1. AlNi2P(010) surface (P21/c), film 10.9 angstroms in thickness: r²SCAN mean distance to the nearest neighbour 2.251 Å, distance between the film's outermost nuclei 10.42 Å, shortest distance between two atoms 2.143 Å
2. Ti3AgS6 (R-3), (11-20) surface, 5.8 Å film: r²SCAN mean distance to the nearest neighbour 2.344 Å, distance between the film's outermost nuclei 5.553 Å, shortest distance between two atoms 2.284 Å
3. TaB2 (I41/amd), (100) surface, 6.4 Å film: r²SCAN mean distance to the nearest neighbour 1.980 Å, distance between the film's outermost nuclei 4.893 Å, shortest distance between two atoms 1.774 Å
4. ordered In0.25Ga0.75, (100) slab, thickness ≈ 8 Å, indexed as {110} in the underlying tetragonal cell, Pd substituted for the outermost Ga: GGA-PBEsol mean distance to the nearest neighbour 2.670 Å, height between the outermost atoms 7.534 Å, distance from a replaced site to the nearest atom of the rest of the film 2.546 Å
5. Mo, (001) slab, ≈8 Å thick, Mo → W substitution at the outermost Mo sites: GGA-PBEsol mean distance to the nearest neighbour 2.490 Å, height between the outermost atoms 7.129 Å, distance from a replaced site to the nearest atom of the rest of the film 2.322 Å
6. Mg5Sc3(100) surface (I4/mmm), film 12.6 angstroms in thickness: r²SCAN mean distance to the nearest neighbour 3.053 Å, distance between the film's outermost nuclei 10.52 Å, shortest distance between two atoms 2.997 Å
7. CIrV2(11-20) surface (P63/mmc), film 7.1 angstroms in thickness: r²SCAN mean distance to the nearest neighbour 2.107 Å, distance between the film's outermost nuclei 5.925 Å, shortest distance between two atoms 1.962 Å
8. Ir2CoGe4, (110) film, about 10 Å thick (on the ordered crystal's own axes), with Al for the outermost Ge: GGA-PBEsol mean distance to the nearest neighbour 2.342 Å, height between the outermost atoms 8.351 Å, distance from a replaced site to the nearest atom of the rest of the film 2.351 Å
9. MnO4Pd (C2/m), two-dimensional (2D) nanosheet, 2-layer slab: r2SCAN+rVV10 (remark: not the ground state) mean distance to the nearest neighbour 1.921 Å, height between the outermost atoms 6.321 Å, mean spacing of the layers 4.360 Å
10. Ca6NiSb2(10-10) surface (P-62m), film 7.1 angstroms in thickness: r²SCAN mean distance to the nearest neighbour 3.055 Å, distance between the film's outermost nuclei 5.671 Å, shortest distance between two atoms 2.918 Å
11. CuGa4Ni2Y(11-20) surface (R-3m), film 10.1 angstroms in thickness: r²SCAN mean distance to the nearest neighbour 2.471 Å, distance between the film's outermost nuclei 8.378 Å, shortest distance between two atoms 2.327 Å
12. Cu7Nb6(10-11) surface (R-3m), film 4.2 angstroms in thickness: r²SCAN mean distance to the nearest neighbour 2.444 Å, distance between the film's outermost nuclei 3.097 Å, shortest distance between two atoms 2.304 Å
13. GaAl3As2Sb2 (P3m1), (11-20) surface, 4.2 Å film: HSE mean distance to the nearest neighbour 2.455 Å, distance between the film's outermost nuclei 2.888 Å, shortest distance between two atoms 2.397 Å
14. AlCoTi2(11-20) surface (R3m), film 7.1 angstroms in thickness: GGA-PBEsol mean distance to the nearest neighbour 2.413 Å, distance between the film's outermost nuclei 5.730 Å, shortest distance between two atoms 2.240 Å
15. PbS2Sn, (10-10) slab, ~8 Å thick ({211} of the parent cubic lattice), outermost Pb replaced by Hg: GGA-PBEsol mean distance to the nearest neighbour 2.628 Å, height between the outermost atoms 6.774 Å, distance from a replaced site to the nearest atom of the rest of the film 2.479 Å
16. Ni3Sn2Sb (Cmcm), (110) surface, 11.8 Å film: r²SCAN mean distance to the nearest neighbour 2.532 Å, distance between the film's outermost nuclei 9.926 Å, shortest distance between two atoms 2.507 Å
17. As2O8SiSr(100) surface (C2/m), film 11.8 angstroms in thickness: r²SCAN mean distance to the nearest neighbour 1.759 Å, distance between the film's outermost nuclei 11.16 Å, shortest distance between two atoms 1.651 Å
18. Ir3Ta(0001) surface (R-3m), film 11.1 angstroms in thickness: r²SCAN mean distance to the nearest neighbour 2.668 Å, distance between the film's outermost nuclei 8.849 Å, shortest distance between two atoms 2.626 Å
19. AgZr4(101) surface (I4/m), film 10.7 angstroms in thickness: GGA-PBEsol mean distance to the nearest neighbour 2.897 Å, distance between the film's outermost nuclei 9.431 Å, shortest distance between two atoms 2.804 Å
20. Mg2CdZnO4 (I-42m), (100) surface, 4.7 Å film: r²SCAN mean distance to the nearest neighbour 1.917 Å, distance between the film's outermost nuclei 4.232 Å, shortest distance between two atoms 1.838 Å
21. LaYSbO2 (I4mm), (100) surface, 5.9 Å film: r²SCAN mean distance to the nearest neighbour 2.367 Å, distance between the film's outermost nuclei 4.092 Å, shortest distance between two atoms 2.109 Å
22. LaSiZn(11-20) surface (P-6m2), film 23.0 angstroms in thickness: r²SCAN mean distance to the nearest neighbour 2.676 Å, distance between the film's outermost nuclei 21.03 Å, shortest distance between two atoms 2.374 Å
23. Po (Pm-3m), (311) surface, 5.0 Å film: r²SCAN mean distance to the nearest neighbour 3.128 Å, distance between the film's outermost nuclei 3.903 Å, shortest distance between two atoms 3.079 Å
24. ordered Ga0.2Al0.8Sb(100) surface (I-4m2), film 4.4 angstroms in thickness: HSE mean distance to the nearest neighbour 2.612 Å, distance between the film's outermost nuclei 3.129 Å, shortest distance between two atoms 2.606 Å
25. Al2B3GaN6(10-10) surface (P31m), film 8.6 angstroms in thickness: r²SCAN mean distance to the nearest neighbour 1.594 Å, distance between the film's outermost nuclei 7.520 Å, shortest distance between two atoms 1.435 Å
26. CrHf2N3(001) surface (I4/mmm), film 13.1 angstroms in thickness: r²SCAN mean distance to the nearest neighbour 2.113 Å, distance between the film's outermost nuclei 10.97 Å, shortest distance between two atoms 2.016 Å
27. Au2InSn, (100) film, about 8 Å thick ({11-20} on the underlying hexagonal axes), with Ag for the outermost In: GGA-PBEsol mean distance to the nearest neighbour 2.764 Å, height between the outermost atoms 7.020 Å, distance from a replaced site to the nearest atom of the rest of the film 2.762 Å
28. HfS4Sn (Pmc21), two-dimensional (2D) nanosheet, 1 layer thick: HSE06+D3 mean distance to the nearest neighbour 2.536 Å, height between the outermost atoms 2.900 Å, lattice constant a 3.623 Å, lattice constant b 6.353 Å
29. V5Mn6Ge (Cmmm), (010) surface, 18.1 Å film: r²SCAN (remark: doubtful) mean distance to the nearest neighbour 2.576 Å, distance between the film's outermost nuclei 17.20 Å, shortest distance between two atoms 2.546 Å
30. Ni2PtSn4(0001) surface (R-3m), film 8.9 angstroms in thickness: r²SCAN mean distance to the nearest neighbour 2.602 Å, distance between the film's outermost nuclei 6.938 Å, shortest distance between two atoms 2.555 Å
31. NbPdZn2(110) surface (P4/mmm), film 4.1 angstroms in thickness: r²SCAN mean distance to the nearest neighbour 2.616 Å, distance between the film's outermost nuclei 2.107 Å, shortest distance between two atoms 2.578 Å
32. Ti3AgTe6 (R-3), (10-10) surface, 7.6 Å film: GGA-PBEsol mean distance to the nearest neighbour 2.632 Å, distance between the film's outermost nuclei 6.862 Å, shortest distance between two atoms 2.561 Å